Calculated properties

crystal, space group, theory, high-frequency dielectric constant (HSE06)
pyrophanite (MnTiO3), R-3, "HSE06, on the structure from r2SCAN+U", 5.06